compound  symmetry  system  method  result
orthorhombic AlCo₄GaSn₂  Pmmm, No. 47  -  PBEsol+SOC  net magnetic moment μ 0.31 μB/atom
rhombohedral ordered InP₀.₂₅Sb₀.₇₅  R3m, No. 160  -4.5% biaxial strain parallel to (0001), zero out-of-plane strain  OFR2  DOS near E_F (about ±0.2 eV) 0.036 states/eV per atom